First-principles data

MgBeTe2 (I-42d)
functional: HSE06 with spin-orbit coupling where it matters, at 300 K
density-of-states mass of the holes in HSE06: 0.66 mₑ

B2 RhZn
functional: r²SCAN
volume: 13.3 Å³ per atom

CaMgW<sub>2</sub>O<sub>8</sub> (P2<sub>1</sub>/c)
functional: HSE06
calculated least direct gap: 6.65 eV
density: 5.05 g/cm³
energy above competing phases: 36 meV/atom

Sm<sub>3</sub>Sc(HO<sub>2</sub>)(SeO<sub>4</sub>)<sub>4</sub>(OH)<sub>3</sub>·4H<sub>2</sub>O (P1)
functional: derived from HSE06, and from the study of self-trapping (r²SCAN+rVV10, with the carrier's self-interaction removed), with any spin-orbit correction
remark: 4f levels left out
calculated band gap, with any spin-orbit shift, less the depth of the self-trapped hole's level: 1.54 eV

Zn2Fe3(SeO4)6 (P-1)
functional: r²SCAN+U
density: 3.39 g/cm³
energy above competing phases: 51 meV/atom

RbK2TmV2O8 (P-3m1, #164)
functional: the free ion's multiplets
free f ion's effective moment at 300 K: 7.6 μB

Ti<sub>4</sub>Ir<sub>7</sub>Ge<sub>6</sub>(211) surface (Im-3m)
functional: r²SCAN
surface energy: 1.73 J/m²

Ag<sub>3</sub>Ga<sub>2</sub>Te<sub>5</sub> (C2)
functional: r²SCAN
density: 5.95 g/cm³
energy above competing phases: 29 meV/atom
cohesive energy: 2.82 eV/atom
states at Fermi level: 0.51 per eV per atom

ordered LiMg<sub>0.25</sub>Zn<sub>2.75</sub>In<sub>5</sub>Te<sub>2</sub>Se<sub>9</sub> (C2)
functional: r²SCAN+rVV10
net magnetic moment: 0.00 μB per atom

Li2Rh3Sn (P-3m1), (11-22) surface
functional: r²SCAN+rVV10
surface energy: 1.86 J/m²

K4Sr4BiV3O16 (P1), element: O
functional: r²SCAN+U
energy of a vacancy of O in a face: -0.16 eV

Rb<sub>2</sub>PtSn<sub>3</sub> (P-62m)
functional: HSE06
calculated band gap: 0.00 eV